Calculated properties

DFT-r2SCAN gives YPt2Al4 (Pnma) a Pt–Al nearest-neighbor distance of 2.52 Å and an Y–Al nearest-neighbor distance of 2.99 Å.

DFT-r2SCAN predicts that La3GdO4Cl4 (Pmm2) has a Gd–O nearest-neighbor distance of 2.27 Å, a La–O nearest-neighbor distance of 2.38 Å and a La–Cl nearest-neighbor distance of 3.14 Å.

DFT-r2SCAN gives Cs2Na2BaF7 (C2/m) a Na–F nearest-neighbor distance of 2.19 Å, a Ba–F nearest-neighbor distance of 2.64 Å and a Cs–F nearest-neighbor distance of 2.94 Å.

DFT-r2SCAN gives Cs2Cu2PuO6 (R-3m, #166) a Cu–O nearest-neighbor distance of 1.84 Å, a Pu–O nearest-neighbor distance of 2.04 Å and a Cs–O nearest-neighbor distance of 3.18 Å.

DFT-r2SCAN gives Zr3Nb2Ga3 (P63/mcm, #193) a smallest niobium–niobium separation d_min of 2.73 Å and a Zr–Ga nearest-neighbor distance of 2.77 Å.

DFT-r2SCAN predicts that HfZrPt (P4/mmm, #123) has a Hf–Pt nearest-neighbor distance of 2.87 Å and a Zr–Pt nearest-neighbor distance of 2.89 Å.

r²SCAN+U+rVV10 predicts that KPb2CrBr8 (P2/m) has a Cr–Br nearest-neighbor distance of 2.53 Å, a Pb–Br nearest-neighbor distance of 2.93 Å and a K–Br nearest-neighbor distance of 3.11 Å.

DFT-r2SCAN gives BaAu3Ga (I4mm, #107) an Au–Ga nearest-neighbor distance of 2.52 Å and a Ba–Au nearest-neighbor distance of 3.43 Å.

r²SCAN+rVV10 predicts that C9H6CoN8O2 (C2) has a C–H nearest-neighbor distance of 1.08 Å, a C–N nearest-neighbor distance of 1.16 Å, an O–N nearest-neighbor distance of 1.28 Å, a smallest carbon–carbon separation d_min of 1.37 Å, a Co–O nearest-neighbor distance of 2.02 Å and a Co–N nearest-neighbor distance of 2.06 Å.

DFT-r2SCAN predicts that Ag2MnSbS4 (Pmn21, #31) has a Mn–S nearest-neighbor distance of 2.33 Å, a Sb–S nearest-neighbor distance of 2.45 Å and an Ag–S nearest-neighbor distance of 2.54 Å.

DFT-r2SCAN gives Sc5Mg4Zn2 (Pbam) a Sc–Zn nearest-neighbor distance of 2.79 Å, a Mg–Zn nearest-neighbor distance of 2.83 Å and a Sc–Mg nearest-neighbor distance of 3.09 Å.

r²SCAN+rVV10 gives CdOsBr6 (C2/m, #12) an Os–Br nearest-neighbor distance of 2.44 Å and a Cd–Br nearest-neighbor distance of 2.69 Å.

DFT-r2SCAN gives CaHf2Ni9 (R-3m) a smallest nickel–nickel separation d_min of 2.37 Å, a Hf–Ni nearest-neighbor distance of 2.74 Å and a Ca–Ni nearest-neighbor distance of 2.80 Å.

DFT-r2SCAN predicts that TiCuGa (P63/mmc) has a Cu–Ga nearest-neighbor distance of 2.40 Å and a Ti–Cu nearest-neighbor distance of 2.80 Å.

DFT-r2SCAN predicts that NaAu(SO4)2 (P21/c, #14) has a S–O nearest-neighbor distance of 1.43 Å, an Au–O nearest-neighbor distance of 2.00 Å and a Na–O nearest-neighbor distance of 2.28 Å.

DFT-r2SCAN gives LaYZn2In2 (P-3m1, #164) a Zn–In nearest-neighbor distance of 2.70 Å, an Y–Zn nearest-neighbor distance of 3.14 Å and a La–In nearest-neighbor distance of 3.40 Å.

DFT-r2SCAN predicts that RbCuGaF6 (C2) has a Ga–F nearest-neighbor distance of 1.85 Å, a Cu–F nearest-neighbor distance of 1.93 Å and a Rb–F nearest-neighbor distance of 2.79 Å.

DFT-r2SCAN gives TiCrGaC (P-3m1, #164) a Cr–C nearest-neighbor distance of 2.02 Å, a Ti–C nearest-neighbor distance of 2.10 Å and a Cr–Ga nearest-neighbor distance of 2.74 Å.

DFT-r2SCAN predicts that BaCo4As12 (Im-3) has a Co–As nearest-neighbor distance of 2.39 Å and a Ba–As nearest-neighbor distance of 3.20 Å.

DFT-r2SCAN predicts that Y2Ni2Rh5Zn (P4/mbm) has a Ni–Rh nearest-neighbor distance of 2.47 Å, an Y–Ni nearest-neighbor distance of 2.58 Å and a Rh–Zn nearest-neighbor distance of 2.72 Å.

r²SCAN+U predicts that BaMnRuO6 (P312) has a Mn–O nearest-neighbor distance of 1.89 Å, a Ru–O nearest-neighbor distance of 1.91 Å and a Ba–O nearest-neighbor distance of 2.68 Å.

DFT-r2SCAN predicts that Rb3Cu2PdF9 (P-3m1, #164) has a Cu–F nearest-neighbor distance of 2.03 Å, a Pd–F nearest-neighbor distance of 2.15 Å and a Rb–F nearest-neighbor distance of 2.91 Å.

DFT-r2SCAN gives Mg7Rh (R-3m, #166) a Mg–Rh nearest-neighbor distance of 2.73 Å and a smallest magnesium–magnesium separation d_min of 2.79 Å.

r²SCAN+U+rVV10 predicts that FeSbO2Br (P21, #4) has a Sb–O nearest-neighbor distance of 2.03 Å, a Fe–O nearest-neighbor distance of 2.07 Å and a Fe–Br nearest-neighbor distance of 2.63 Å.

DFT-r2SCAN gives GdCo4B4 (P42/nmc) a smallest boron–boron separation d_min of 1.76 Å, a Co–B nearest-neighbor distance of 2.05 Å and a Gd–Co nearest-neighbor distance of 2.83 Å.

DFT-r2SCAN gives La3Pd2Si3 (Cmcm, #63) a smallest silicon–silicon separation d_min of 2.36 Å, a Pd–Si nearest-neighbor distance of 2.51 Å, a La–Pd nearest-neighbor distance of 3.09 Å and a La–Si nearest-neighbor distance of 3.12 Å.

DFT-r2SCAN gives V12FePt3 (Pmmm, #47) a smallest vanadium–vanadium separation d_min of 2.30 Å, a V–Fe nearest-neighbor distance of 2.60 Å and a V–Pt nearest-neighbor distance of 2.66 Å.

r²SCAN+rVV10 gives KGaBr6 (P1) a Ga–Br nearest-neighbor distance of 2.31 Å, a smallest bromine–bromine separation d_min of 2.39 Å and a K–Br nearest-neighbor distance of 3.28 Å.

r²SCAN+rVV10 predicts that RbCrP2Se4S3 (C2, #5) has a P–S nearest-neighbor distance of 2.02 Å, a P–Se nearest-neighbor distance of 2.18 Å, a Cr–S nearest-neighbor distance of 2.43 Å and a Rb–S nearest-neighbor distance of 3.46 Å.

r²SCAN+rVV10 gives Ba8Bi5Sb (I-4) a Ba–Sb nearest-neighbor distance of 3.51 Å and a Ba–Bi nearest-neighbor distance of 3.55 Å.

DFT-r2SCAN gives Sm2ReO5 (P4/n) a Re–O nearest-neighbor distance of 1.92 Å and a Sm–O nearest-neighbor distance of 2.29 Å.

DFT-r2SCAN gives CuZn2WO6 (P1, #1) a W–O nearest-neighbor distance of 1.84 Å, a Cu–O nearest-neighbor distance of 1.91 Å and a Zn–O nearest-neighbor distance of 1.91 Å.